Calculated properties

pristine W(110), reaction MoO2Cl2 → MoOCl2* + O* at a full inhibitor layer of 3-hexyne (bound by hexyne → C6H9* + ½ H2; 3.4 per nm²), supercell area of 1.48 nm² | r2SCAN+rVV10 (remark: not checked against measurements; from a constrained structure, not a true saddle; the top may be a constrained point on the way into the layer) | transition-state energy (relative to the separated reactants): -0.40 eV | shift of the transition-state energy by the inhibitor (inhibited less uninhibited surface, each at its best site): 4.63 eV
bare Ru(0001), reaction Ti(NMe2)4 → Ti(NMe2)3* + NMe2* (Ti(NMe2)4 = tetrakis(dimethylamido)titanium) at a full inhibitor layer of bis(dimethylamino)dimethylsilane (bound by SiMe2(NMe2)2 → SiC6H17N2* + ½ H2; 1.9 per nm²), 1.57 nm² cell | r2SCAN+rVV10 (remark: not checked against measurements; a structure isn't fully relaxed; from a constrained structure, not a true saddle; the inhibitors move aside, over an unknown barrier) | transition-state energy (relative to the separated reactants): 2.14 eV | activation barrier (from the adsorbed state): 2.83 eV | shift of the transition-state energy by the inhibitor (inhibited less uninhibited surface, each at its best site): 5.13 eV
bare Cu(111), reaction [CHO2]* + Hf(NMe2)4 → NMe2* + [CHO2]Hf(NMe2)3* (Hf(NMe2)4 = tetrakis(dimethylamido)hafnium) at a full inhibitor layer of HCOOH (bound by HCOOH → CHO2* + ½ H2; 6.7 per nm²), 1.48 nm² cell | r2SCAN+rVV10 (remark: not checked against measurements; from a constrained structure, not a true saddle) | transition-state energy (relative to the separated reactants): 0.19 eV | activation barrier (from the adsorbed state): 1.09 eV
amorphous Al2O3 with 7.2 OH per nm², reaction O-H* + Hf(MeCp)2Me2 → O-Hf(MeCp)2Me* + CH4 (Hf(MeCp)2Me2 = dimethylbis(methylcyclopentadienyl)hafnium), 2.22 nm² cell | r2SCAN+rVV10 (remark: this method missed its lab check on barriers; one patch of a glass that a learned potential made; the slab has a lower form) | transition-state energy (relative to the separated reactants): -0.78 eV
amorphous SiO2 with 4.1 OH per nm², reaction [C5H13O2Si]* + Mo(cht)(CO)3 → [C5H13O2Si]Mo(cht)(CO)2* + CO (Mo(cht)(CO)3 = tricarbonyl(cycloheptatriene)molybdenum) at a full inhibitor layer of trimethoxy(propyl)silane (bound by Si(nPr)(OMe)3 + H* → SiC5H13O2* + CH4O; 2.8 per nm²), 1.45 nm² cell | r2SCAN+rVV10 (remark: not checked against measurements; an unconfirmed saddle; one patch of a glass that a learned potential made; the slab has a lower form) | transition-state energy (relative to the separated reactants): 1.27 eV | activation barrier (from the adsorbed state): 1.87 eV
pristine Pt(111), reaction MoO2Cl2 → MoO2Cl* + Cl* at a full inhibitor layer of aniline (bound by aniline → aniline*; 1.8 per nm²), less one molecule per cell,, supercell area of 1.67 nm² | r2SCAN+rVV10 (remark: not checked against measurements) | transition-state energy (relative to the separated reactants): -1.90 eV | activation barrier (from the adsorbed state): 0.18 eV | shift of the transition-state energy by the inhibitor (inhibited less uninhibited surface, each at its best site): -0.31 eV | reaction energy (from the separated reactants to the adsorbed products): -2.29 eV
H-terminated Si(100)-(2×1), one H per dimer atom, etch step (*Si)SiI3 + I(g) → *Si• + SiI4(g) (I• breaking the last Si-Si back bond; once the site has reacted with 2 HI), cell area 1.18 nm² | RPBE//r2SCAN+rVV10 (remark: r2SCAN+rVV10 missed its lab check on barriers; a barrierless path may exist; a lower path may exist; its electronic state is in doubt; other bonds change too; semilocal DFT tends to lower or remove radicals' barriers; without the halogen atom's spin-orbit coupling) | transition-state energy (relative to the separated reactants): 0.93 eV
hydrogenated amorphous silicon nitride (SiN:H) with 20% H (modelled as Si44N62H26), reaction Si-H + NH3 → Si-NH2 + H2 of one molecule with one Si-H bond, at one 1.48 Å bond picked as typical, with the attacked Si bonded to H at 1.48, N at 1.73, N at 1.74 and N at 1.81 Å, and the leaving H to 1 Si | r2SCAN on r2SCAN+rVV10 geometries (remark: barely checked against measurements; the glass is a bond-switching model; probably about 0.2 eV too low, to judge by coupled cluster on molecules; includes a lasting rearrangement of the glass) | transition-state energy (relative to the free gas and the empty glass): 2.08 eV